(101) tetragonal Nb4FeP surface [I422] / r2SCAN meta-GGA / surface energy 2.49 J/m²
(01-11) trigonal Sc3Cu2Ga surface [P-3m1] / r2SCAN meta-GGA / surface energy 1.45 J/m²
(10-10) trigonal K2LiRuH6 surface [P-3m1] / r2SCAN meta-GGA / surface energy 0.22 J/m²
(010) monoclinic Sb6O13 surface [Cm] / r2SCAN+rVV10 / surface energy 0.92 J/m²
(100) cubic YF3 surface [Pm-3m] / r2SCAN+rVV10 (remark: may be polar) / surface energy 1.92 J/m²
(010) orthorhombic Fe4GaAl3 surface [Pmmm] / r2SCAN meta-GGA / surface energy 1.81 J/m²
(011) orthorhombic Au3AsSe4 surface [Pmn21] / r2SCAN meta-GGA / surface energy 0.09 J/m²
(001) monoclinic Ag2CdSiSe3S surface [Cm] / r2SCAN meta-GGA / surface energy 0.27 J/m²
LiSrB3S6 [Cc], (010) surface / r2SCAN+rVV10 (remark: perhaps lowered by a distortion) / surface energy 0.66 J/m²
Sr2AuBi [Fm-3m], (321) surface / r2SCAN meta-GGA / surface energy 0.58 J/m²
(100) monoclinic SeI3 surface [C2/m] / r2SCAN+rVV10 / surface energy 0.14 J/m²
SnGeO4 [Cmmm], (331) surface / r2SCAN meta-GGA / surface energy 1.40 J/m²
ScNiGa5 [P4/mmm], (113) surface, no spin / r2SCAN meta-GGA / surface energy 1.06 J/m²
(111) orthorhombic NbPtGe surface [Pnma] / r2SCAN meta-GGA (remark: perhaps lowered by a distortion) / surface energy 1.55 J/m²
(110) tetragonal KV4O8 surface [I4/m] / r2SCAN meta-GGA / surface energy 0.69 J/m²
SrIr4B4 [P42/n], (310) surface / DFT (PBEsol) / surface energy 1.78 J/m²
NaReO4 [I41/a], (001) surface / r2SCAN meta-GGA / surface energy 0.25 J/m²
(11-20) hexagonal Y2OsGa3 surface [P63/mmc] / r2SCAN meta-GGA / surface energy 1.39 J/m²
(101) tetragonal Pb2ZrTiO6 surface [P4mm] / r2SCAN meta-GGA / surface energy 0.99 J/m²
(211) tetragonal BaNi2Zn9 surface [I41/amd], NSP calculation / r2SCAN meta-GGA / surface energy 1.10 J/m²
(110) orthorhombic BaCd2O3 surface [Pmmn] / r2SCAN+rVV10 / surface energy 1.00 J/m²
(0001) hexagonal Mg2Ni surface, NSP calculation / r2SCAN meta-GGA / surface energy 1.19 J/m²
(331) zinc-blende MgTe surface / r2SCAN meta-GGA (remark: may be polar) / surface energy 0.56 J/m²
YScO3 [Pnma], (021) surface / r2SCAN meta-GGA / surface energy 1.63 J/m²
(20-21) hexagonal ScCuSi surface [P-62m] / r2SCAN meta-GGA / surface energy 1.67 J/m²
Y3Si [Pnma], (101) surface / r2SCAN meta-GGA / surface energy 1.18 J/m²
(100) orthorhombic Sr2AuIn5 surface [Cmcm] / r2SCAN meta-GGA / surface energy 0.58 J/m²
(221) orthorhombic Mn2Pt5Ga surface [Cmmm] / r2SCAN meta-GGA / surface energy 1.66 J/m²
(11-23) rhombohedral LiGeCl3 surface [R3c] / r2SCAN+rVV10 / surface energy 0.23 J/m²
(10-1) monoclinic LaBO3 surface / r2SCAN meta-GGA / surface energy 0.78 J/m²
(1-20) monoclinic LaCoO3 surface [C2/c] / r2SCAN meta-GGA / surface energy 1.22 J/m²
(113) tetragonal InAlSb2 surface [P-4m2] / r2SCAN+rVV10 / surface energy 0.73 J/m²